Simulation summary

With MS-PBEl, we obtain for In substituting for Ti (site 2 of 2) in Bi2Ti4O11 (C2/m) (1 in 8) (remark: doubtful: it includes the strain energy of another functional's geometry) a substitutional energy of 7.0 eV.
With hybrid DFT (HSE06), we obtain for Sn substituting for Ti in Ba3Ti2O6 (I4/mmm) (1 in 6) a substitutional energy of 3.3 eV.
Calculations on nickel-site cobalt (Co_Ni) in Al4IrNi2Rh (P4/mmm) (1 in 8) with DFT (PBEsol) yield a substitutional energy of 0.1 eV.
With DFT-LDA, we obtain for gallium-site aluminum (Al_Ga) in MAX-phase CGaV2 (1 in 8) (remark: doubtful: it includes the strain energy of another functional's geometry) a substitutional energy of 0.1 eV.
Calculations on iron-site molybdenum (Mo_Fe) (4-fold site) in Fe3O4 (Fd-3m) (1 in 12) with DFT (r2SCAN) (remark: doubtful) yield a substitutional energy of -0.2 eV.
With MS1, we obtain for tellurium-site iodine (I_Te) (site 1 of 2) in ordered PtS0.25Se1.25Te0.5 (P3m1) (1 in 6) (remark: doubtful: it includes the strain energy of another functional's geometry) a substitutional energy of 1.0 eV.
With DFT-LDA, we obtain for Cd substituting for Si in Bi4Si3O12 (I-43d) (1 in 6) (remark: doubtful: it includes the strain energy of another functional's geometry) a substitutional energy of 9.6 eV.
Calculations on niobium-site zirconium (Zr_Nb) (3-fold site) in C3HfNb2W (R3m) (1 in 14) with rev-vdW-DF2 (remark: doubtful: it includes the strain energy of another functional's geometry) yield a substitutional energy of 0.0 eV.